- RbKRuF6 in P312: r2SCAN ΔE to VB top of opposite spin 0.72 eV